Calculations on neutral Se on the Sn site in a sheet of Se6 Sn2 Te1 (27-atom cell) with PBEsol yield an ionization energy of 5.59 eV. Calculations on an Al-on-Sn substitution in monoclinic Cd1 Mg3 O8 Sn2 [C2/m] (1 in 4) with RS-DDH yield a computed widest gap near the Fermi level of 2.461 eV, a net spin moment of the cell of 1 μB and a largest spin moment on one atom of 0.232 μB. Calculations on the (001) facet of orthorhombic Ag5 Au6 In1 [Immm] (18.2 Å film) with PBEsol yield a surface energy of 1.19 J/m². With HSE06, we obtain for the (110) surface of Sr2OTe [Cmcm] (16.2 Å film) a surface energy of 0.63 J/m². With BEEF-vdW, we obtain for the (101̄0) facet of trigonal Co1 Ir2 Ru3 [P3̄m1] (6.9 Å film) a magnetic moment of 0.31 μB per atom. With SevenNet-0 (machine-learned potential), we obtain for an Al-on-Mg substitution in orthorhombic La4 Mg3 [Cmmm] (1 in 12) (remark: doubtful: it relaxed to a cell whose proportions differ from the given one's by over 8%) a substitution energy of -0.51 eV. Calculations on triclinic B2 C13 Mo10 Zr10 [P1̄] (close pair) with PET-OMat-S (machine-learned potential) (remark: doubtful: the cells may differ in a second way, such as a distortion that only some of them made, so their differences needn't come from the stated change) yield an interaction energy of the pair (negative for attraction) of 0.022 eV. With r2SCAN+rVV10, we obtain for the (101̄0) facet of trigonal Br6 Cr1 Li1 Rb2 [P3̄m1] (6.3 Å film) an electron affinity of 3.76 eV.